{"formula": "C3S2", "sg": "Cmce", "xc": "r2SCAN", "remark": "doubtful", "hole mass (harmonic mean over directions) [m_e]": 0.877}
{"formula": "SnGeO3", "sg": "P-31m, No. 162", "xc": "rev-vdW-DF2", "remark": "doubtful", "hole mass (harmonic mean over directions) [m_e]": 2.309}
{"formula": "Sc2In3BN6", "sg": "P3m1", "xc": "r2SCAN", "remark": "doubtful", "hole mass (harmonic mean over directions) [m_e]": 1.402}
{"formula": "NaAg2AlF6", "sg": "Fm-3m, No. 225", "xc": "PBEsol", "remark": "doubtful", "hole mass (harmonic mean over directions) [m_e]": 3.383}
{"formula": "LiYBr4", "sg": "P2/m, No. 10", "xc": "rev-vdW-DF2", "remark": "doubtful", "hole mass (harmonic mean over directions) [m_e]": 1.125}
{"formula": "BeMnSe2", "sg": "I-42d, No. 122", "xc": "LDA", "remark": "doubtful", "hole mass (harmonic mean over directions) [m_e]": 1.336}
{"formula": "Sr2Ca2Sb2Se", "sg": "I4/mmm, No. 139", "xc": "LDA", "hole mass (harmonic mean over directions) [m_e]": 0.262}
{"formula": "CaNaAuGeS4", "sg": "C2, No. 5", "case": "-4.5% biaxial strain in the (010) plane", "xc": "mBEEF", "hole mass (harmonic mean over directions) [m_e]": 0.871}
{"formula": "HgInBr4", "sg": "P-1, No. 2", "xc": "r2SCAN+D3(BJ)", "hole mass (harmonic mean over directions) [m_e]": 1.250}
{"formula": "C40H42", "sg": "P-1", "case": "at 1 GPa", "xc": "mBEEF", "remark": "doubtful", "hole mass (harmonic mean over directions) [m_e]": 3.149}
{"formula": "CsCl-type CsBr", "sg": "Pm-3m, No. 221", "case": "-0.8% biaxial strain in the (110) plane", "xc": "EV93", "remark": "doubtful", "hole mass (harmonic mean over directions) [m_e]": 1.541}
{"formula": "CuGa2PS2", "sg": "I-4m2, No. 119", "case": "+1.5% uniaxial strain along [001]", "xc": "r2SCAN", "hole mass (harmonic mean over directions) [m_e]": 0.406, "energy relative to the unstrained cell [meV/atom]": 1.073, "uniaxial stress, positive in tension [GPa]": 1.191}
{"formula": "CuAl2S3I", "sg": "Cm, No. 8", "xc": "vdW-DF-C09", "hole mass (harmonic mean over directions) [m_e]": 1.111}
{"formula": "K2TeO4", "sg": "I4/mmm", "xc": "LMBJ", "remark": "doubtful", "hole mass (harmonic mean over directions) [m_e]": 3.760}
{"formula": "BaSrCuAsO", "sg": "P-1, No. 2", "xc": "r2SCAN", "hole mass (harmonic mean over directions) [m_e]": 0.363}
{"formula": "Li2TiI6", "sg": "P-31m, No. 162", "xc": "r2SCAN-L", "hole mass (harmonic mean over directions) [m_e]": 0.707}
{"formula": "C18H14N2S4", "sg": "P21/c", "case": "-1% biaxial strain in the (100) plane", "xc": "HSE06+D3(BJ)", "remark": "doubtful", "hole mass (harmonic mean over directions) [m_e]": 3.921}
{"formula": "BaAl2ZrO6", "sg": "P21/c, No. 14", "xc": "r2SCAN+rVV10", "hole mass (harmonic mean over directions) [m_e]": 1.497}
{"formula": "Cs2Na2HfS4", "sg": "C222", "xc": "MN15-L", "hole mass (harmonic mean over directions) [m_e]": 1.942}
{"formula": "Li4B4TeSSe6", "sg": "P1, No. 1", "xc": "PBEsol", "hole mass (harmonic mean over directions) [m_e]": 0.374}
{"formula": "TlYbBr3", "sg": "Pm-3m, No. 221", "xc": "PBEsol", "remark": "doubtful", "hole mass (harmonic mean over directions) [m_e]": 1.362}
{"formula": "CaBaTi2O6", "sg": "P4mm, No. 99", "xc": "r2SCAN", "remark": "doubtful", "hole mass (harmonic mean over directions) [m_e]": 1.475}
{"formula": "SnGeSi4N8", "sg": "Pm, No. 6", "case": "-1% uniaxial strain along [100]", "xc": "r2SCAN", "hole mass (harmonic mean over directions) [m_e]": 1.424}
{"formula": "MgAlInGeO6", "sg": "R3, No. 146", "case": "on the lattice of MgAlInSnO6", "xc": "r2SCAN+rVV10", "hole mass (harmonic mean over directions) [m_e]": 2.055}
{"formula": "Mg4ZnCdO6", "sg": "C2, No. 5", "case": "-1% uniaxial strain along [010]", "xc": "r2SCAN", "hole mass (harmonic mean over directions) [m_e]": 0.949, "energy relative to the unstrained cell [meV/atom]": 0.876, "uniaxial stress, positive in tension [GPa]": -2.659}
{"formula": "AgBiTe2", "sg": "I-42d, No. 122", "xc": "PBEsol", "hole mass (harmonic mean over directions) [m_e]": 0.614}
{"formula": "CuAl2SbSe2", "sg": "I-4m2, No. 119", "xc": "MS-B86bl", "hole mass (harmonic mean over directions) [m_e]": 0.283}
{"formula": "corundum-type In2O3", "sg": "R-3c", "case": "-1.5% uniaxial strain along [1-100]", "xc": "BLYP", "remark": "doubtful", "hole mass (harmonic mean over directions) [m_e]": 1.545}
{"formula": "NaSbO3", "sg": "Cmcm, No. 63", "xc": "PBEsol", "hole mass (harmonic mean over directions) [m_e]": 1.437}
{"formula": "ZnPbSeTe", "sg": "P3m1, No. 156", "xc": "r2SCAN", "hole mass (harmonic mean over directions) [m_e]": 0.361}
{"formula": "ordered Cd0.8Zn0.2Se", "sg": "I-4, No. 82", "case": "-2.4% biaxial strain in the (001) plane", "xc": "PBEsol", "hole mass (harmonic mean over directions) [m_e]": 0.143, "energy relative to the unstrained cell [meV/atom]": 5.325, "mean in-plane stress, positive in tension [GPa]": -1.255}
{"formula": "MgCdBe2Te4", "sg": "P3m1, No. 156", "xc": "PBEsol", "hole mass (harmonic mean over directions) [m_e]": 0.324}